Calculated properties

A neutral aluminum self-interstitial in AlInLa [P31m] (27-atom cell, from the pure elements) was studied in LDA (remark: doubtful: it includes the strain energy of another functional's geometry), where its formation energy E_f equals -1.5 eV.